bare (111)-oriented silver surface, surface Ag atom (bonded to 2 H and 9 Ag; 0.1 Å above the adsorbate-free surface's top heavy atom) beside the adsorbed product of the step H2 → H* + H* (H2 dissociates at a bond to H), coverage 0.87 per nm² | RPBE ΔSCF on r2SCAN+rVV10 geometries (remark: the product may have lower forms) | Ag 3d5/2 binding energy (referenced to the Fermi level, calibrated to one measured line) 368.40 eV | Ag 3d5/2 core-level shift with respect to the substrate line 0.09 eV